DFT results

A C atom (in CH3; bonded to 3 H, and to 3 Cu of the surface) of the adsorbed product of the step NMe2* → NMe* + CH3* (earlier: NMe2 is adsorbed alone) on pristine Cu(111) (coverage = 1.14/nm2) was studied in r²SCAN+rVV10 (remark: the product may have lower forms), where its C–H bond length equals 1.10 angstrom, its shortest C–Cu bond length to the surface equals 2.19 angstrom, its longest C–Cu bond length to the surface equals 2.22 angstrom and its Δz above the uppermost heavy atom of the adsorbate-free surface equals 1.7 angstrom.
Within r²SCAN, Pd2Al3 (P-3m1) (D513, (10-11) plane sheared toward [-12-10], other stresses relaxed) (remark: the indices depend on the axes' setting, which may be turned 180° about c from the usual one; past the first instability in r2SCAN) is found to have a normal strain εn across the shear plane at γ = 24.5% of 0.1 %, a normal strain εn across the shear plane at γ = 25.7% of 0.0 %, a normal strain εn across the shear plane at γ = 28% of -0.3 % and a normal strain εn across the shear plane at γ = 31.5% of -0.5 %.
O vacancy in amorphous In–Ga–Zn–O with a cation ratio In:Ga:Zn of 1:4:1 (site mean) was studied in HISS + transition-state theory with r²SCAN prefactors (remark: a learned potential made the glass; not checked against measurements), where its log10 rate constant (s⁻¹) at 100 °C for the lowest-barrier vacancy migration step, q = +2 equals 3.1 and its log10 rate constant (s⁻¹) at 250 °C for the lowest-barrier vacancy migration step, q = +2 equals 6.0.
Within HISS, S on O's site in beta-Ga2O3 (C2/m) (on the O site with 3 Ga neighbours at a mean 1.91 Å, net spin 0 μB at charge +2 and 1 μB at charge +1) (remark: a lower electronic state was found; one charge is never the lowest (negative U); one vibration describes it poorly; from an extrapolated curve; such values missed their lab check) is found to have a Huang–Rhys factor S for relaxation in charge state +1 from the geometry of charge state +2 of 74.
Within r²SCAN, an O atom (bonded to 2 In, 1 Ga and 1 Zn; to 1 In, 1 Ga and 1 Zn without the defect; 2.19 Å from the defect) at an O vacancy (charge +2; the missing O was bonded to 2 In and 2 Zn; nearest metals In at 2.3 Å, In at 2.5 Å, Zn at 2.5 Å, Zn at 2.7 Å and Zn at 2.8 Å) in a-InGaZnO (In:Ga:Zn = 5:1:3) (remark: such values missed their lab check; a learned potential made the glass; includes a lasting rearrangement of the glass) is found to have a C_Q(¹⁷O) of 3.30 MHz and a quadrupolar asymmetry parameter ηQ of 0.36.
In diffusing by the vacancy mechanism in Ti2AlC (P6_3/mmc) (replacing aluminum, with an aluminum-site vacancy as its partner) was studied in optB86b-vdW on r²SCAN geometries (remark: the same calculation in r2SCAN missed its lab check; diffusion in real samples may be far faster), where its activation energy for diffusion including the vacancy formation energy relative to bulk aluminum equals 3.70 eV.
Within r²SCAN molecular dynamics, one impact of a neutral 50 eV Ar atom on reconstructed a-Al2O3 surface with F (normal incidence, aimed at a point 0.1 Å from the middle of the widest gap between the top atoms, trajectory passing 0.39 Å from Al 1.4 Å below the top and 1.55 Å from O 0.9 Å below the top, slab at 0 K) (remark: the slab is thin for this impact; one trajectory, not a mean; a learned potential made the glass) is found to have a max. Ar depth relative to the highest host atom (positive below, negative above) of 0.57 angstrom.
An O vacancy holding two H (charge +2) in amorphous In-Ga oxide (In:Ga = 1:1) was studied in r²SCAN (remark: not checked against measurements; a learned potential made the glass; with the core hole its sign may differ; some sites aren't minima in HSE06), where its 1σ spread of the initial-state O 1s core-level shift over 8 defect sites, each averaged over O within 4 Å of the defect excluding hydroxyl O, referenced to the same atoms without the defect equals 0.05 eV.
An ordered monolayer of the phosphonic acid C8H19O3P (R-PO(OH)2 → RPO3* + H2, R = octyl) on pristine Rh(111) (3.22 molecules per square nanometre, with 1 in the computational cell) was studied in rev-vdW-DF2, where its number of tail bonds in the gauche conformation equals 0 per cell, its number of adsorbate–surface bonds averaged over the molecules equals 3 per molecule and its mean bonding distance between oxygen in the molecule and rhodium in the surface equals 2.04 angstrom.
A Zn atom (bonded to 3 O and 1 H; to 4 O without the defect; 1.67 Å from the defect) at interstitial H (charge -1; as H on metal; nearest metals Zn at 1.6 Å, Zn at 1.7 Å, Ga at 2.7 Å, Zn at 3.0 Å and Ga at 3.5 Å) in amorphous Ga-Zn oxide (Ga:Zn = 1:2) was studied in LAK on r²SCAN geometries (remark: such values missed their lab check; a learned potential made the glass; usually not the lowest form at this charge; includes a lasting rearrangement of the glass), where its ⁶⁷Zn quadrupolar coupling constant C_Q equals 17.2 MHz.
Within HSE, H interstitial close to the SiO2/Si(001) interface, 1.5% biaxially strained in tension (1.2 Å into the amorphous SiO2 from interface 1, bonded to 1 Si at charge +1, bonded to 1 H at charge -1, Fermi level at the VBM of Si, against H2 molecules) (remark: one site in one model; its rebonding leaves an atom further out short of a bond; the defect moves or rebonds away from this site; not converged with the cell's size; its depth differs with its charge; not checked against measurements) is found to have a formation energy (q = -1) of 1.92 eV.
Within PBEsol ΔSCF on r²SCAN+rVV10 geometries, an O atom (bonded to Mo, and to Hf of the surface) of intact adsorbed MoO2Cl2 on hydroxylated monoclinic HfO2(-111), with 2.3 terminal OH, 2.3 bridging OH and 2.3 H2O per nm² (coverage 0.76 per nm²) (remark: not checked against measurements; a bond of the surface opens) is found to have an O 1s binding energy minus that of O bonded to Mo in gaseous MoO2Cl2 of -2.69 eV.
B diffusion along the coherent interface of W(001) with TiN(001) (domain-matched at 1:1 surface unit cells, 0° twist, TiN carrying strains of 5.9% and 5.9%) was studied in RPBE (remark: the same calculation in r2SCAN missed its lab check; an idealized interface), where its barrier to interstitial diffusion of B along [010] equals 2.19 eV and its barrier to interstitial diffusion of B along [-100] equals 2.19 eV.
The F(N)–Ca(Ga) complex in wurtzite GaN (P6_3mc) (charge 0, spin 1/2, about C1 symmetry, nucleus: Ga with 4 N at 1.93 to 1.95 Å, 3.12 Å from the atom with the most spin) was studied in HSE (remark: this charge is never the stable one), where its CQ(⁶⁹Ga) equals 3.03 MHz, its electric field gradient asymmetry parameter equals 0.74, its Voronoi spin population of the atom equals 0.012 electrons, its s-orbital spin population in the atom's PAW sphere equals 0.005 electrons, its local p-channel spin population (PAW-sphere projection) equals 0.005 electrons and its d-orbital spin population in the atom's PAW sphere equals 0.002 electrons.
Within r²SCAN, an In atom (bonded to 5 O; 2.65 Å from the defect) at an O vacancy (charge 0; the missing O was bonded to 1 In and 2 Ga; nearest metals Ga at 1.3 Å, Ga at 1.4 Å, In at 2.6 Å, Ga at 3.3 Å and In at 3.7 Å) in amorphous InGaO_x (In/Ga = 1/5) (remark: not checked against measurements; a learned potential made the glass; with the core hole its sign may differ) is found to have an initial-state In 1s core-level binding energy shift relative to the In average in the defect-free film of 0.27 eV and an In 1s binding energy shift in the initial-state approximation, relative to the same atom without the defect of 0.04 eV.
Sb(C) in WC (P-6m2) was studied in PBEsol on r²SCAN geometries (remark: not checked against measurements), where its solution energy of Sb relative to bulk Sb and diamond equals 8.65 eV.